Task: estimate the MACE-MPA-0 (machine-learned potential) result for Ge5SnS5Te (space group P3m1) (remark: doubtful: it relaxed to a cell whose proportions differ from the given one's by over 8%).
Answer: formation energy -0.17 eV/atom

Q: What does r²SCAN+D3(BJ) give for Cu2ZnSnS2Se2 (space group C2) (remark: doubtful: it includes the strain energy of another functional's geometry)?
A: The formation energy is -0.53 eV/atom.

Q: What does DFT-PBEsol give for BaGa2O4 (space group C2)?
A: The formation energy is -2.27 eV/atom.

Task: estimate the DFT-HSE06 result for Mg2SiGeSe6 (space group R3).
Answer: formation energy -0.62 eV/atom